DFT results

formula, symmetry, system, method, remark, result
ordered Cs0.5Rb0.5InO (010), Cm, 5.3 Å thick film, r²SCAN, "doubtful: the cells may differ in a second way, such as a distortion that only some of them made, so their differences needn't come from the stated change", "calculated direct gap Eg,dir 0.848 eV"
P1 Rb1 Zn1, P-6m2, -, HISS+SOC, -, "calculated direct gap Eg,dir 1.736 eV; directionally averaged hole effective mass (harmonic mean) 0.316 m0"
Cl4 Cs2 Yb1, I4/mmm, -, v2-sregTM, 4f levels left out, "calculated direct gap Eg,dir 5.133 eV"
Al1 La1 O6 Ru2 (110), Pmn2_1, 8.9 Å thick film, HSE, doubtful: the cell may not be fully relaxed, "calculated direct gap Eg,dir 0.602 eV"
Li5NBr2, Immm, "(010) surface, 12.0 Å film", HISS, -, "calculated direct gap Eg,dir 2.615 eV"
F6 K2 Na1 Sc1 (100), I4/m, 11.9 Å thick film, HSE, -, "calculated direct gap Eg,dir 6.838 eV"
CsBH4, F-43m, -, GW (G0W0 from r2SCAN), -, "calculated direct gap Eg,dir 8.781 eV"
Cd1 Mg1 Se3 Zn1 (010), Imm2, 4.2 Å thick film, HISS, -, "calculated direct gap Eg,dir 3.548 eV"